Relaxed structures from a DFT study of BCl3 adsorbed on amorphous Si3N4 with 4.3 F and 4.3 NH per nm²

They can include metastable forms and reference structures, such as a clean host or a free molecule. Learned potentials proposed many of the starting structures, and made any amorphous part.

A slab (BCl3F5H18N41Si31), relaxed in r2SCAN+rVV10 with the first 39 atoms held:
99
Lattice="10.7284 0 0 0.5929 10.8538 0 0 0 30" pbc="T T F"
H 2.188 4.547 5
H 5.754 2.33 5.18
H 10.494 4.261 5.169
H 3.997 7.335 5.398
H 6.981 8.052 5.417
H 3.483 2.948 5.589
H 6.258 10.457 5.727
H 5.228 4.859 5.786
Si 1.007 4.577 5.898
H 1.956 8.568 6.009
H 10.335 1.802 6.179
N 3.734 6.919 6.282
Si 5.192 1.868 6.478
N 3.711 2.662 6.536
N 8.811 6.255 6.483
H 2.967 10.382 6.474
N 5.474 0.144 6.553
H 8.732 0.884 6.606
H 11.187 8.916 6.608
N 0.959 6.191 6.706
Si 7.428 7.49 6.714
N 8.138 0.096 6.828
Si 4.791 5.75 6.882
Si 2.231 7.385 6.867
N 10.335 8.554 7.019
N 1.193 3.546 7.276
Si 10.277 6.88 7.401
N 3.258 10.443 7.433
Si 10.619 2.415 7.501
N 6.178 6.616 7.522
Si 6.697 0.455 7.707
N 6.376 2.136 7.84
Si 2.889 3.427 7.774
Si 9.291 9.658 7.783
Si 8.696 4.95 7.914
N 7.897 8.588 7.904
N 9.094 3.269 7.985
N 3.942 4.813 8.137
N 2.371 7.853 8.543
Si 2.259 0.796 8.622
N 0.537 1.133 8.567
Si 3.485 9.264 8.637
Si 7.493 3.034 8.821
N 9.789 5.961 8.79
N 7.268 4.741 8.878
N 3.091 2.26 8.992
N 4.98 8.646 9.034
Si 6.642 8.917 9.041
Si 6.422 6.201 9.214
N 7.111 10.532 9.349
N 9.655 10.487 9.323
Si 3.933 5.09 9.826
N 3.395 10.555 9.826
Si 10.514 0.274 9.915
Si 1.967 7.052 10.088
N 7.052 7.583 10.081
N 5.005 6.295 10.236
N 2.301 5.333 10.263
N 7.784 2.457 10.422
Si 10.006 5.744 10.456
Si 8.423 10.312 10.527
Si 3.662 2.457 10.622
N 4.657 3.799 10.633
Si 4.698 7.944 10.644
N 11.105 7.047 10.713
N 0.921 9.706 10.723
N 10.498 4.116 10.832
N 3.017 7.99 11.136
N 4.741 1.264 11.211
Si 9.414 2.761 11.241
N 10.478 1.385 11.257
Si 1.434 4.244 11.337
Si 4.362 10.715 11.286
Si 10.61 8.527 11.402
N 8.954 8.838 11.377
Si 6.463 1.734 11.491
N 2.212 2.713 11.539
H 5.001 4.08 11.546
N 8.694 6.006 11.529
Si 7.908 7.496 11.532
N 5.237 9.275 11.634
N 7.324 0.336 11.884
Si 2.162 9.361 11.853
Si 1.262 1.433 12.23
N 2.898 10.851 12.336
H 8.741 5.479 12.395
H 5.577 9.15 12.579
F 6.312 2.757 12.694
F 8.965 3.043 12.736
H 7.664 0.064 12.8
F 1.422 4.975 12.754
F 6.978 7.544 12.818
N 0.944 8.5 12.91
H 1.257 7.54 13.074
F 0.858 1.957 13.654
Cl 10.269 10.583 14.135
B 11.077 8.926 14.312
Cl 9.801 7.621 14.691
Cl 1.709 8.958 15.525

A slab (BCl3F5H18N41Si31), relaxed in r2SCAN+rVV10 with the first 39 atoms held:
99
Lattice="10.7284 0 0 0.5929 10.8538 0 0 0 30" pbc="T T F"
H 2.188 4.547 5
H 5.754 2.33 5.18
H 10.494 4.261 5.169
H 3.997 7.335 5.398
H 6.981 8.052 5.417
H 3.483 2.948 5.589
H 6.258 10.457 5.727
H 5.228 4.859 5.786
Si 1.007 4.577 5.898
H 1.956 8.568 6.009
H 10.335 1.802 6.179
N 3.734 6.919 6.282
Si 5.192 1.868 6.478
N 3.711 2.662 6.536
N 8.811 6.255 6.483
H 2.967 10.382 6.474
N 5.474 0.144 6.553
H 8.732 0.884 6.606
H 11.187 8.916 6.608
N 0.959 6.191 6.706
Si 7.428 7.49 6.714
N 8.138 0.096 6.828
Si 4.791 5.75 6.882
Si 2.231 7.385 6.867
N 10.335 8.554 7.019
N 1.193 3.546 7.276
Si 10.277 6.88 7.401
N 3.258 10.443 7.433
Si 10.619 2.415 7.501
N 6.178 6.616 7.522
Si 6.697 0.455 7.707
N 6.376 2.136 7.84
Si 2.889 3.427 7.774
Si 9.291 9.658 7.783
Si 8.696 4.95 7.914
N 7.897 8.588 7.904
N 9.094 3.269 7.985
N 3.942 4.813 8.137
N 2.371 7.853 8.543
Si 2.267 0.8 8.616
N 0.543 1.138 8.56
Si 3.481 9.263 8.638
Si 7.495 3.032 8.816
N 9.794 5.959 8.792
N 7.269 4.739 8.883
N 3.086 2.27 9.002
N 4.979 8.642 9.026
Si 6.639 8.917 9.037
Si 6.42 6.198 9.211
N 7.106 10.531 9.345
N 9.646 10.511 9.314
Si 3.922 5.098 9.827
N 3.421 10.568 9.811
Si 10.528 0.254 9.893
Si 1.954 7.073 10.111
N 7.057 7.578 10.068
N 5.007 6.294 10.237
N 2.295 5.342 10.281
N 7.786 2.448 10.42
Si 10.016 5.754 10.461
Si 8.427 10.328 10.517
Si 3.658 2.458 10.631
N 4.644 3.807 10.643
Si 4.688 7.946 10.634
N 0.961 9.68 10.625
N 11.095 7.058 10.746
N 10.495 4.111 10.832
N 3.027 7.998 11.146
N 4.749 1.27 11.213
Si 9.423 2.744 11.234
N 10.48 1.359 11.253
Si 1.428 4.245 11.345
Si 4.379 10.708 11.263
Si 10.634 8.569 11.445
N 8.951 8.859 11.376
Si 6.465 1.747 11.487
N 8.704 6.023 11.536
Si 7.916 7.511 11.508
N 2.208 2.709 11.566
H 4.985 4.095 11.554
N 5.279 9.276 11.605
N 7.381 0.385 11.89
Si 2.129 9.358 11.867
Si 1.269 1.401 12.205
H 8.633 5.408 12.335
N 2.93 10.842 12.321
H 5.521 9.13 12.578
F 6.307 2.772 12.695
F 8.976 3.043 12.732
F 1.404 4.936 12.784
F 7.029 7.562 12.836
H 7.956 10.743 12.769
N 0.855 8.79 12.884
H 0.958 8.111 13.624
F 0.794 1.788 13.663
Cl 4.84 0.216 14.747
Cl 3.943 8.441 14.716
B 3.995 10.146 15.127
Cl 2.102 0.012 16.003
